crystal; space group; case; method; remark; result
aluminum fluoride; P4/nmm; vacant F site (VF), 8j site at (0.12, 0.12, 0.09); r2SCAN with HSE06 band edges; -; "transition level above valence band (+1/0) 7.55 eV; transition level below conduction band (+1/0) 2.47 eV; transition level above valence band (0/-1) 7.71 eV; transition level below conduction band (0/-1) 2.31 eV"
ZnInAsTe; R3m; antisite As on the Te sublattice (AsTe); r2SCAN+rVV10 with HSE06 band edges; -; "transition level above valence band (0/-1) 0.04 eV; transition level below conduction band (0/-1) 0.98 eV"
Ba2MgAs2; Cmc21; (100) surface, ending in Ba2MgAs2 over Ba2MgAs2; r2SCAN+rVV10; -; outer atoms move out from slab middle (Mg) -0.08 Å
Ca5CuO6; C2/m; (111) surface plane, terminated by Ca2O2 over CaCuO2, from the bulk band edges; DFT (r2SCAN); -; electron affinity 2.48 eV
manganochromite (manganese chromite); -; (100) surface plane, terminated by half a layer of Mn over 2 O; r2SCAN+U; -; theoretical gap at face 2.26 eV
In2Ge2O7; Fd-3m; In vacancy; hybrid DFT (HSE06); -; "transition level above valence band (+3/+2) 0.49 eV; transition level below conduction band (+3/+2) 2.60 eV; transition level above valence band (0/-3) 1.30 eV; transition level below conduction band (0/-3) 1.78 eV"
cadmium telluride; -; Au diffusing interstitially, zinc-blende, singly positive; DFT (r2SCAN); this method missed its lab check; migration barrier (in all three dimensions) 0.49 eV
Sr4AlTaO8; Cmmm; (101) surface, ending in Sr4AlTaO8 over Sr4AlTaO8; DFT (r2SCAN); -; surface energy 1.25 J/m2
HfGeS4; Cmc21; -; r2SCAN+rVV10; -; "layer electron affinity 4.19 eV; layer thickness between outermost nuclei 6.63 Å; layer spacing in the crystal 7.22 Å; shortest contact between layers 3.58 Å"
ordered Ga0.5Al1.5O3; P-1; antisite Ga on the Al sublattice (GaAl), 2i site at (0.2, 0.7, 0.18), under the growth conditions most favorable for the defect; r2SCAN with HSE06 band edges; -; formation energy with Fermi level at valence band top (charge 0) 0.05 eV
2H-tungsten diselenide; -; P–vacancy complex (PSe–VW); hybrid DFT (HSE06); "P_Se–v_W(+1) can rearrange into a lower defect; P_Se–v_W can rearrange into a lower defect; another spin is within 0.1 eV"; net spin moment (charge +1) 0 μB
ordered MgSn0.5Ge0.5P2; I-4; antisite Ge on the Sn sublattice (GeSn), at the allowed chemical potentials that minimize its formation energy; r2SCAN with HSE06 band edges; -; "formation energy with Fermi level at valence band top (charge +2) 0.84 eV; formation energy with Fermi level at valence band top (charge 0) 0.08 eV; formation energy with Fermi level at valence band top (charge -1) 2.63 eV; formation energy with Fermi level at valence band top (charge -2) 5.35 eV"
Ba2BN2F; Pnma; antisite N on the B sublattice (NB); hybrid DFT (HSE06); further charges may be stable; "transition level above valence band (+2/0) 1.54 eV; transition level below conduction band (+2/0) 2.16 eV; transition level above valence band (0/-1) 3.18 eV; transition level below conduction band (0/-1) 0.51 eV; transition level above valence band (-1/-2) 3.49 eV; transition level below conduction band (-1/-2) 0.20 eV"
Ta4AlC3 MAX phase; -; neutral vacant C site (VC), Wyckoff position 2a at (0, 0, 0), C-rich limit; DFT (r2SCAN); -; formation energy 0.62 eV
wurtzite AlN; P63mc; Ag on Al's site; DD-RSH-CAM; -; "transition level above valence band (-1/-2) 3.04 eV; transition level below conduction band (-1/-2) 3.43 eV"
TiNiSi-type LaPdSn; -; (001) surface plane, terminated by La over PdSn; DFT (r2SCAN); -; tensile surface stress averaged over directions 1.7 N/m
ordered Ga1.5Al0.5O3; P-1; Mg substitutional on Ga (MgGa), 2i site at (0.08, 0.32, 0.19), under the growth conditions most favorable for the defect; r2SCAN with HSE06 band edges; further charges may be stable; "formation energy with Fermi level at valence band top (charge 0) 1.78 eV; formation energy with Fermi level at valence band top (charge -1) 3.12 eV"
8H-ZnS; P63mc; In on Zn's site, site 2b at 1/3 2/3 0.75; DD-RSH-CAM; further charges may be stable; "transition level above valence band (+1/-1) 3.66 eV; transition level below conduction band (+1/-1) 0.44 eV"
MgAl2S4; Pnma; (110) surface, ending in AlS4 over Mg; DFT (r2SCAN); -; "filled surface states above valence top 1.28 eV; tensile surface stress averaged over directions -0.4 N/m"
NbRhGe; Pnma; (210) surface, ending in Ge over Nb; DFT (r2SCAN); -; surface energy 2.00 J/m2
CoC4N6; Pnnm; (110) surface, ending in N over 2 C; DFT (r2SCAN); -; outer atoms move out from slab middle (N) -0.04 Å
silver copper sulfide; Cmcm; electron self-trapping; DFT (r2SCAN); no self-trapped carrier was found; trapping energy 0.00 eV
Cd2BeO3; Cmc21; electron self-trapping; DFT (r2SCAN); no self-trapped carrier was found; trapping energy 0.00 eV
TmBe13; Fm-3c; (111) surface plane, terminated by half a layer of Be over 3 Be and Tm; DFT (r2SCAN); -; work function 4.36 eV
Sr2Bi2O2Te3; C2/m; neutral Bi vacancy, Bi-rich; r2SCAN+rVV10; -; formation energy 3.20 eV
zinc-blende GaAs; F-43m; C on As's site next to C on As's site; DFT (r2SCAN); -; lowest energy found relative to the nearest pair (charge -2, 5.67 Å apart) -0.23 eV
Mn4B2S6O25; P-3; (10-11) surface, ending in O (out of MnO3) over half a plane of O, S, MnO2 (out of MnO3) and O; r2SCAN+U; -; moment within spheres of topmost atoms (Mn) 4.04 μB
ordered Mg0.5Cd0.5GeP2; I-4; (001) surface plane, terminated by half a layer of CdGe over 2 P, from the bulk band edges; DFT (r2SCAN); -; electron affinity 3.19 eV
Sr2CaMoO6; Pmmn; -; DFT (r2SCAN); -; "nearest neighbours (Mo–O) 1.86 Å; nearest neighbours (Ca–O) 2.23 Å; nearest neighbours (Sr–O) 2.56 Å"
YCo2In; Pmma; (001) surface plane, terminated by In over Y; DFT (r2SCAN); -; work function 3.98 eV
HgBeTe2; I-42d; Sm on Hg's site, in the growth that favours it most; r2SCAN+rVV10 with HSE06 band edges; further charges may be stable; formation energy with Fermi level in mid gap 2.03 eV
Bi3SbO7; P-1; Si substitutional on Sb (SiSb), on the 1b lattice site at 0, 0, 0.5; r2SCAN with HSE06 band edges; further charges may be stable; "unpaired electrons (charge +1) 0.00; unpaired electrons (charge 0) 1; unpaired electrons (charge -1) 0.00"